Calculated properties

When outward diffusion of F at the Mo(110) surface (1.8 F atoms/nm², from its most stable site 2.15 to 4.3 Å deep to that on the surface) is calculated with BEEF-vdW + harmonic transition-state theory on rescaled rev-vdW-DF2 geometries and vibrations (remark: not checked against measurements), the log10 of the rate constant in s⁻¹ (200 °C) is 4.3, the log10 of the rate constant in s⁻¹ (300 °C) is 5.8 and the log10 of the rate constant in s⁻¹ (400 °C) is 6.9.
When GaAs [#216] (under uniaxial tension along [221], all other stress components relaxed) is calculated with RPBE (remark: not checked against measurements), the engineering tensile strain at the peak stress is 15.8 %.
We ran optB88-vdW//rev-vdW-DF2 on the reaction CoH(PF3)4(g) + SiH4(g) → CoSi(s) + 4 PF3(g) + 5/2 H2(g) (remark: this method missed its lab check, putting depositions too far uphill) and found that its electronic reaction energy is 0.89 eV, its reaction free energy with each gas at 1 bar (200 °C) is -2.53 eV, its reaction free energy with each gas at 1 bar (300 °C) is -3.17 eV and its reaction free energy with each gas at 1 bar (400 °C) is -3.80 eV.
We ran HSE06 ΔSCF on r2SCAN+rVV10 geometries on a Cl atom (in Cl4Si2; bonded to Si; one of 4 alike) of the adsorbed product of the step O-H* + O-Si(SiCl3)Cl2* → (O)2Si(SiCl3)Cl* + HCl (earlier: Si2Cl6 binds at O-H and loses Cl as HCl; SiCl3 = trichlorosilyl) on amorphous InGaZnO4 with 6.9 OH per nm² (coverage 0.86 per nm²) (remark: not checked against measurements; one small patch, and a learned potential made the glass; the surface is metastable, as it has a lower form; the product may have lower forms) and found that its core-level Cl 2p3/2 binding-energy shift (relative to Cl bonded to Si in gaseous Si2Cl6) is -1.19 eV.
When an O atom (bonded to 2 In and 2 Zn; 2.86 Å from the defect) at an O vacancy (charge 0; the missing O was bonded to 2 In and 1 Zn; nearest metals Zn at 1.7 Å, In at 1.7 Å, In at 2.1 Å, In at 3.2 Å and In at 3.4 Å) in amorphous In-Zn oxide (In:Zn = 1:1) is calculated with DFT-r2SCAN (remark: such values missed their lab check; a learned potential made the glass), the quadrupole coupling C_Q of ¹⁷O is 2.01 MHz and the field-gradient asymmetry η is 0.45.
When P on Si's site in 4H-SiC [P63mc] (in its lowest form at each charge) is calculated with DD-r2SCAN (remark: not checked against measurements), the lowest principal value of the elastic dipole (positive if it expands the crystal) (charge +1, Fermi level at the valence band top) is -6.7 eV, the middle principal value of the elastic dipole (positive if it expands the crystal) (charge +1, Fermi level at the valence band top) is -2.4 eV and the highest principal value of the elastic dipole (positive if it expands the crystal) (charge +1, Fermi level at the valence band top) is -2.4 eV.
When near-interface V_O in a HfO₂/SiO₂/Si(001) heterostructure (0.1 Å past interface 1, in the a-SiO₂ film covering the top (001) face of Si, site's bonded neighbours: 2 Si) is calculated with TASK (remark: one site in one model; the same calculation in HSE06 missed its lab check), the effective correlation energy U (charge -1) is -1.93 eV.
We ran BEEF-vdW on rescaled rev-vdW-DF2 geometries on a single boron solute atom on a substitutional site 1.2 Å below the (110) surface of copper (optimized geometry has B off its nominal site) (remark: the same calculation in rev-vdW-DF2 missed its lab check on pure metals; a whole plane shifted sideways, so it may depend on the slab's size; reference state: a whole plane shifted sideways, so it may depend on the slab's size) and found that its segregation energy (from the like site 3.7 Å deep, negative if this site is favored) is -0.36 eV.
We ran ωB97M-V/SMD//B3LYP-D4 on the aqueous reaction H3PO4 + Si(OH)(SiH3)3 → H2O + Si(SiH3)3(OP(O)(OH)2) (undissociated molecules at 1 mol/L in pure water, no explicit solvent) (remark: checked against only a few measurements) and found that its Gibbs energy of reaction at 25 °C is 0.1 kJ/mol and its electronic energy of reaction is -21.0 kJ/mol.
We ran PBEsol ΔSCF on r2SCAN+rVV10 geometries on a surface Ru atom (bonded to 6 Al and 4 Ru, and to C and Si of the adsorbate; 0.3 Å above the adsorbate-free surface's top heavy atom) beside reacted SiMe3F (split into C2H6FSi (on Ru) and CH3 (on Ru)) on pristine RuAl(110) (coverage 1.00 × 10¹⁴ cm⁻²) (remark: its lab check passed, but had no case like this; other products may be lower) and found that its core-level Ru 3d5/2 binding-energy shift (relative to the substrate's own line) is 0.43 eV.
We ran DFT-r2SCAN on the antiphase boundary on (0 1 1) with displacement vector 1/2[1 0 0] in fluorite AuAl2 (remark: not checked against measurements) and found that its antiphase boundary energy is 0.685 J/m².
We ran r2SCAN+rVV10 on the etch reaction Ru(s) + Hhfac(g) → Ru(hfac)(g) + 0.5 H2(g) of Ru bulk crystal [P63/mmc] (remark: another spin state is close in energy) and found that its overall reaction energy per atom removed is 4.85 eV.
When the gas-phase dissociation iPr-fmd⁺ (rearranged) → (CH3)2CHNCHNC(CH3)2 + H⁺ (parent molecule: the neutral radical of the N,N'-diisopropylformamidinato ligand) is calculated with ωB97M-V//ωB97X-D3(BJ) (remark: not checked against measurements), the dissociation energy at 0 K is 9.25 eV.
We ran DFT-r2SCAN on scandium-doped wurtzite GaN (16.7% of cation sites) ((0001) layer under equibiaxial strain of -2%, one Ga₄₀Sc₈N₄₈ special quasi-random cell, domain-wall-free polarity inversion through the h-BN-like layered structure) (remark: the same calculation in r2SCAN+rVV10 missed its lab check; real films switch at far lower fields) and found that its intrinsic coercive field from the path's steepest slope (forward) is 44.3 MV/cm and its intrinsic coercive field from the path's steepest slope (backward) is 43.9 MV/cm.
We ran DFT-r2SCAN on Re on Zr's site in monoclinic ZrO2 [P21/c] (net spin 1 μB at charge -4 and 0 μB at charge -5) (remark: one charge is never the lowest (negative U); the host also self-traps holes; such values missed their lab check) and found that its emission width at 0 K (hole capture at charge -5) is 0.46 eV.
We ran rev-vdW-DF2 on the reaction Hf(N(CH3)2)(NH2)* + H* → Hf(NH2)* + HN(CH3)2* on Hf/N-terminated HfN(100) (remark: this method missed its lab check; the program warned about an electronic state; the saddle is only one stage's, and another may be higher; DFT didn't follow the whole path) and found that its activation barrier from the separately adsorbed reactants is 2.58 eV.